DFT results

[r²SCAN] amorphous InGaZnO4 (cooled at 3 K/ps), O atom (bonded to 1 In, 1 Ga and 2 Zn; 3.78 Å from the defect) at an O vacancy holding one H (charge -1; as H on metal; the missing O was bonded to 1 In, 1 Ga and 2 Zn; nearest metals Ga at 1.7 Å, Zn at 1.9 Å, In at 2.4 Å, Zn at 2.5 Å and Ga at 3.5 Å) (remark: not checked against measurements; a learned potential made the glass; it may ionize in a larger cell; metals trap two of the electrons, and in HSE06 such forms are almost never as stable as charge +1; without the cell's charged background, about 0.2 eV higher per unit of positive charge; with the core hole its sign may differ): initial-state O 1s binding-energy shift (relative to its element's mean in the defect-free film) = -0.33 eV, initial-state O 1s binding-energy shift (relative to the same atom without the defect) = -0.30 eV